Formula	Symmetry	Case	Method	Remark	Result
NbSeS	P-3m1	-	LDA	-	electronic density of states near the Fermi level (within about 0.4 eV) 0.728 states/eV per atom
La2Ag3Cu3Al4	Amm2	-	PBE+D3(BJ)	-	electronic density of states near the Fermi level (within about 0.4 eV) 0.435 states/eV per atom
VO2(B)	C2/m	+3.6% shear strain between [010] and [001]	PBEsol	-	electronic density of states near the Fermi level (within about 0.4 eV) 0.431 states/eV per atom; spin polarisation near the Fermi level 82.17 %; largest local magnetic moment (spin contribution) 0.792 μB; energy difference ΔE with respect to the unstrained lattice 2.918 meV per atom; shear stress 2.346 GPa
Fe3Co2Cu7	P-4m2	-	r2SCAN	-	electronic density of states near the Fermi level (within about 0.4 eV) 0.696 states/eV per atom; spin polarisation near the Fermi level -64.52 %; largest local magnetic moment (spin contribution) 3.000 μB
Hf3CN2	P-3m1	constrained to the Ti3CN2 lattice	PW91	-	electronic density of states near the Fermi level (within about 0.4 eV) 0.206 states/eV per atom
V3ReS8	P-6m2	at 0.5 GPa	PBEsol	-	electronic density of states near the Fermi level (within about 0.4 eV) 0.630 states/eV per atom; spin polarisation near the Fermi level -6.73 %; largest local magnetic moment (spin contribution) 0.771 μB
NbW3S3Se5	Pm	-	r2SCAN+rVV10	-	electronic density of states near the Fermi level (within about 0.4 eV) 0.231 states/eV per atom
Ta3AlC2	P63/mmc	-	SCAN	-	electronic density of states near the Fermi level (within about 0.4 eV) 0.178 states/eV per atom
ordered Sn0.75Si0.25Te2	P-3m1	-	PBE+D3(BJ)	-	electronic density of states near the Fermi level (within about 0.4 eV) 0.538 states/eV per atom
TiNb3Al2C2	P-3m1	biaxially strained by +2% in the (0001) plane	PBE	-	electronic density of states near the Fermi level (within about 0.4 eV) 0.410 states/eV per atom; energy difference ΔE with respect to the unstrained lattice 10.95 meV per atom; mean in-plane stress σ_∥ (positive = tensile) 6.031 GPa
Ti3ReS8	P-6m2	on the lattice of Mo3ReS8	PBE	doubtful	electronic density of states near the Fermi level (within about 0.4 eV) 0.425 states/eV per atom
ordered HfS0.5Se0.5Te	P3m1	P3m1 ordering, 20% unlike pairs	optB88-vdW	-	electronic density of states near the Fermi level (within about 0.4 eV) 0.205 states/eV per atom
MgCuO2	P4mm	constrained to the MgSnO2 lattice	rev-vdW-DF2	doubtful	electronic density of states near the Fermi level (within about 0.4 eV) 0.321 states/eV per atom
Ge5Si6C5	Cm	at 4 GPa	r2SCAN	-	electronic density of states near the Fermi level (within about 0.4 eV) 0.110 states/eV per atom
ZrTaTi6Si8	Pmm2	at p = 12 GPa	TPSS	-	electronic density of states near the Fermi level (within about 0.4 eV) 0.537 states/eV per atom
Hf2Zr2SnSe10	R-3m	-	PBEsol	-	electronic density of states near the Fermi level (within about 0.4 eV) 0.334 states/eV per atom
Nb3CN2	C2/m	+1.2% axial strain in the [001] direction	PBE	-	electronic density of states near the Fermi level (within about 0.4 eV) 0.394 states/eV per atom; energy difference ΔE with respect to the unstrained lattice 1.781 meV per atom; σ (uniaxial, tension positive) 4.269 GPa
NbZr3O8	R-3m	-	PBEsol	doubtful	electronic density of states near the Fermi level (within about 0.4 eV) 0.320 states/eV per atom
MgSb2	I4/mmm	-	PBEsol	-	electronic density of states near the Fermi level (within about 0.4 eV) 0.504 states/eV per atom; energy per atom referenced to the P21/m structure 49.38 meV per atom
WNb3Se2Te6	P3m1	-	rVV10	doubtful	electronic density of states near the Fermi level (within about 0.4 eV) 0.657 states/eV per atom
HfZrVN3	P3m1	-	PBEsol	doubtful	electronic density of states near the Fermi level (within about 0.4 eV) 0.531 states/eV per atom
MoB2	P63/mmc	-	rVV10	-	electronic density of states near the Fermi level (within about 0.4 eV) 0.280 states/eV per atom
Ti3MoSi8	C222	biaxially strained by +1% in the (001) plane	PBEsol	-	electronic density of states near the Fermi level (within about 0.4 eV) 0.320 states/eV per atom; energy difference ΔE with respect to the unstrained lattice 2.765 meV per atom; mean in-plane stress σ_∥ (positive = tensile) 3.511 GPa
Ti2VCN2	C2/m	biaxially strained by -1.5% in the (100) plane	PBEsol	-	electronic density of states near the Fermi level (within about 0.4 eV) 0.423 states/eV per atom; mean in-plane stress σ_∥ (positive = tensile) -9.387 GPa